First-principles data

half-Heusler TiCoSb was studied in HSEsol, where its heat of formation equals -0.6 eV atom⁻¹.

Within MS2, Ti4O7 [P-1] (remark: in its own antiferromagnetic order) is found to have a net magnetization of 0.0 μ_B/atom.